## fluorite NpO$_{2}$ (110), film thickness 3.8 Å
PBEsol+U results
magnetization M: 1.0 μB per atom

## rubidium cobalt nickel sulfide (Rb$_{2}$Co$_{2}$NiS$_{4}$) in Fmmm, (110) facet, film thickness 7.3 Å
vdW-DF2 results
magnetization M: 0.4 μB per atom

## Ca2RuRhO6 in C2/m, (110) surface, 5.9 Å film
GGA-PBEsol results
magnetization M: 0.1 μB per atom

## manganese cobalt boride (MnCo$_{3}$B$_{2}$) in Fmm2, (110) facet, film thickness 7.2 Å
HSE06 results
magnetization M: 1.3 μB per atom

## MnFeAl in P4/nmm, (100) surface, 5.6 Å film
GGA-PBEsol results
magnetization M: 1.3 μB per atom

## LaMnSbO$_{6}$ in P312
vdW-DF-cx results
magnetization M: 0.3 μB per atom

## europium cadmium antimonide (EuCd$_{2}$Sb$_{2}$) in P$\bar{3}$m1, (0001) facet, film thickness 22.3 Å
r²SCAN results
magnetization M: 1.4 μB per atom

## Hf$_{3}$VS$_{2}$Se$_{6}$ in Cm
r²SCAN+D3(BJ) results
magnetization M: 0.1 μB per atom

## hafnium manganese oxide (HfMnO$_{4}$) in P2/c
r²SCAN results
remark: not the ground state
magnetization M: 0.5 μB per atom

## intermetallic Rh$_{2}$Co, thin (0001)-oriented layer, ~13 Å thick ({111} of the parent cubic lattice), outermost Rh replaced by Ag
GGA-PBEsol results
remark: doubtful
magnetization M: 0.8 μB per atom

## cesium iridium bromide (Cs$_{2}$IrBr$_{5}$) in P4/mmm
r²SCAN results
magnetization M: 0.1 μB per atom

## Mg$_{2}$MnI$_{4}$Br$_{2}$ in C2/m
rVV10 results
magnetization M: 0.6 μB per atom

## intermetallic Mg$_{2}$Co$_{3}$Ga in P6$_{3}$/mmc
HSE06 results
magnetization M: 0.8 μB per atom

## KGdTe4 in P4/nbm, (100) surface, 6.7 Å film
GGA-PBEsol results
magnetization M: 1.2 μB per atom

## FePtNi4 in P2/m
GGA-PBEsol results
magnetization M: 1.0 μB per atom

## manganese iron arsenide (Mn$_{2}$FeAs) in F$\bar{4}$3m
GGA-PBEsol results
magnetization M: 0.8 μB per atom